HfSnS3Se (#156), substitutional arsenic impurity at the selenium site, site fraction 1/4 | r2SCAN+SOC (remark: doubtful: it includes the strain energy of another functional's geometry) | energy of substitution: 2.40 eV
Si7Ge6Sn (#8), substitutional aluminum impurity at the silicon site (site 6 of 7), site fraction 1/21 | r2SCAN meta-GGA (remark: doubtful: it includes the strain energy of another functional's geometry) | energy of substitution: 0.10 eV
TiSiO4 (F-43m), Bi substituting for Si, 1 in 4 | AM05 (remark: doubtful: it includes the strain energy of another functional's geometry) | energy of substitution: 7.11 eV
γ-brass Au5Cd8, substitutional silver impurity at the gold site (13-fold site), site fraction 1/10 | DFT-LDA (remark: doubtful: it includes the strain energy of another functional's geometry) | energy of substitution: 0.16 eV
Te6O11Br2 (#63), substitutional bismuth impurity at the tellurium site (3-fold site), site fraction 1/12 | PBE+D3(BJ) | energy of substitution: 0.32 eV
TaWS4, substitutional vanadium impurity at the tantalum site in a sheet, site fraction 1/6 | r2SCAN meta-GGA | energy of substitution: 0.66 eV
rutile-type RhO2, substitutional fluorine impurity at the oxygen site, site fraction 1/16 | optB88-vdW (remark: doubtful: it includes the strain energy of another functional's geometry) | energy of substitution: -0.62 eV
Ge11Si3 (#1), substitutional antimony impurity at the germanium site (site 6 of 11), site fraction 1/22 | DFT (PBE) (remark: doubtful: it includes the strain energy of another functional's geometry) | energy of substitution: 0.68 eV
Sn3GeO8 (C2/m), In substituting for Sn (site 1 of 2), 1 in 12 | r2SCAN meta-GGA | energy of substitution: 2.29 eV
Ni6CuAl (#123), substitutional zinc impurity at the copper site, site fraction 1/4 | SevenNet-0 (machine-learned potential) | energy of substitution: -0.59 eV
TaSiC2 (#160), substitutional arsenic impurity at the carbon site (next to 3 Si and 1 Ta), site fraction 1/14 | PET-OMAD-S (machine-learned potential) | energy of substitution: 0.54 eV
BC2N (#25), substitutional selenium impurity at the boron site, site fraction 1/8 | PET-OMat-S (machine-learned potential) | energy of substitution: 11.81 eV
MgSiN2 (#156), substitutional carbon impurity at the nitrogen site (3-fold site), site fraction 1/18 | MACE-MPA-0 (machine-learned potential) | energy of substitution: 1.66 eV
SnSi4C5 (P3m1), N substituting for C (site 3 of 5), 1 in 20 | DFT-LDA (remark: doubtful) | energy of substitution: -0.92 eV
Ti6CN5 (#2), substitutional phosphorus impurity at the nitrogen site (site 1 of 3), site fraction 1/10 | r2SCAN meta-GGA | energy of substitution: 4.11 eV
Ge2SiN4 (Cc), Ga substituting for Ge (site 1 of 2), 1 in 8 | PBE+D3(BJ) (remark: doubtful: it includes the strain energy of another functional's geometry) | energy of substitution: 0.52 eV
AlSe (#187), substitutional sulfur impurity at the selenium site (site 2 of 2), site fraction 1/16 | r2SCAN+rVV10 (remark: doubtful: it includes the strain energy of another functional's geometry) | energy of substitution: -0.43 eV
InAl2As3 (#156), substitutional silicon impurity at the aluminum site (site 2 of 2), site fraction 1/8 | PW91 (remark: doubtful: it includes the strain energy of another functional's geometry) | energy of substitution: 1.79 eV
rock-salt LiBr (Fm-3m), Cl substituting for Br, 1 in 16 | AM05 | energy of substitution: -0.38 eV
TaRuSb (#216), substitutional iridium impurity at the ruthenium site, site fraction 1/8 | r2SCAN meta-GGA (remark: doubtful) | energy of substitution: 0.35 eV
CaCuP (P63/mmc), Cd substituting for Cu, 1 in 8 | DFT (PBE) | energy of substitution: 1.46 eV
ferroelectric LiTaO3 (#161), substitutional palladium impurity at the lithium site, site fraction 1/8 | rev-vdW-DF2 (remark: doubtful: it includes the strain energy of another functional's geometry) | energy of substitution: 5.52 eV
CoNi3Si8 (Cmmm), Mn substituting for Ni (site 1 of 2), 1 in 6 | DFT (PBEsol) | energy of substitution: 0.31 eV
MgAl2O4 (#141), substitutional sodium impurity at the magnesium site, site fraction 1/4 | DFT (PBE) | energy of substitution: 4.77 eV